## VHfAs in Pnma, orthorhombic
r²SCAN results
remark: the magnetic order is undecided
net moment: 0.00 μB per atom

## Ni₅Ge in Cmmm, orthorhombic
r²SCAN results
net moment: 0.35 μB per atom

## dolomite-type SrSn(BO3)2 in R-3
r²SCANh results
net moment: 0.00 μB per atom

## Sn₄Na₂O₉ in P3̄c1, trigonal
r²SCAN+rVV10 results
net moment: 0.00 μB per atom

## Ir3Ge2 in Cmcm
r²SCAN results
net moment: 0.00 μB per atom

## Y₆C₃Te₂ in C2/m, monoclinic
r²SCAN results
net moment: 0.11 μB per atom

## ScAlCO in P63mc
HSE results
net moment: 0.00 μB per atom

## Ga₂SbAs in I4̄2d, tetragonal
HSEsol results
net moment: 0.00 μB per atom